{"formula": "ordered Hf₀.₅Ti₀.₅GeO₄", "sg": "P2", "case": "neutral H interstitial (Hᵢ), relative to the pure elements, supercell of 24 atoms", "xc": "PBEsol", "energy of formation [eV]": 0.8}